Calculated properties

DFT-HSE06 run on silicon (Si), Hᵢ, charge 0, spin 1/2, about D3d symmetry, nucleus: Si with 4 Si at 2.35 to 2.36 Å, 5.69 Å from the atom with the most spin, mean of 6 alike (remark: this charge is never the stable one; probably depends on the cell's size; the isotropic part lacks core polarization) finished: smallest-magnitude principal value of the ²⁹Si hyperfine tensor = -25.3 MHz, ²⁹Si A-tensor principal component of second-largest magnitude = -25.8 MHz, ²⁹Si principal hyperfine coupling constant of largest magnitude = -28.2 MHz